First-principles data

At the r2SCAN+U level, Ba₄Cr₂WMoO₁₂ (space group R3̄m) shows a volume of 13.0 Å³ per atom.

According to DFT (PBE), Er₃O₃BrCl₂ (space group C2/m) has a formation energy of -3.04 eV per atom.

According to DFT (PBE), MnNiPtCu (space group Pmmm) has a largest atomic moment of 3.57 μB, a magnetisation of 0.97 T, a size of the spin polarisation at Fermi level of 55 % and a lead of parallel spins over the best other order of 28 meV per magnetic atom.

At the PBEsol with the coupling to phonons level, Ca2Ru3CuGe4 (space group P-4m2) shows a Sommerfeld coefficient γ of 20.96 mJ/(mol K²).

At the r2SCAN+rVV10 level, CsLuOF2 (space group P4/mmm) shows a formation energy of -3.56 eV per atom.

According to r2SCAN+D4, N2SeS2O2 (space group C2/c) has a net magnetic moment of 0.00 μB per atom.

At the DFT (PBE) level, Ti2MoIr3Ga3 (space group P63/mmc) (no spin) shows a volume of 14.9 Å³ per atom.

At the r2SCAN+rVV10 level, ZrSnO4 (space group P2/c) shows a net magnetic moment of 0.00 μB per atom.